{"formula": "tetragonal Sn2Al2Ba(100)", "sg": "P4/nmm, No. 129", "case": "5.1 Å film", "xc": "rev-vdW-DF2", "work function [eV]": 3.89}
{"formula": "HfNbAg", "sg": "P4/nmm", "case": "(100) surface, 8.5 Å film", "xc": "HSEsol", "work function [eV]": 3.70}
{"formula": "Ti2PS2", "sg": "R-3m", "case": "sheet, 3 layers", "xc": "r2SCAN+D3(BJ)", "work function [eV]": 5.70}
{"formula": "tetragonal CoScBN(100)", "sg": "P4/nmm, No. 129", "case": "8.2 Å film", "xc": "PBEsol", "work function [eV]": 4.05}
{"formula": "orthorhombic Ga4Y(100)", "sg": "Imma, No. 74", "case": "6.6 Å film", "xc": "r2SCAN+SOC", "work function [eV]": 3.87}
{"formula": "GaSe", "case": "neutral Ga vacancy in a sheet, 36-atom cell", "xc": "r2SCAN", "work function [eV]": 5.85}
{"formula": "hexagonal Cu2V(10-10)", "sg": "P6/mmm, No. 191", "case": "17.9 Å film", "xc": "rev-vdW-DF2", "work function [eV]": 5.37}
{"formula": "ZrNiAuAl", "sg": "P-3m1", "case": "(10-10) surface, 7.4 Å film", "xc": "r2SCAN+SOC", "work function [eV]": 3.98}
{"formula": "V2MoS6", "sg": "C2/m", "case": "sheet, 1 layer", "xc": "HSE12s", "work function [eV]": 5.81}
{"formula": "tetragonal InAg2Au(100)", "sg": "I-4m2, No. 119", "case": "4.2 Å film", "xc": "r2SCAN", "work function [eV]": 4.28}
{"formula": "monoclinic Ni6PdCo2(001)", "sg": "C2/m, No. 12", "case": "21.3 Å film", "xc": "HSE06", "work function [eV]": 4.07}
{"formula": "orthorhombic Ni5PdFe4(110)", "sg": "Pmmm, No. 47", "case": "4.1 Å film", "xc": "HSE06", "work function [eV]": 4.56}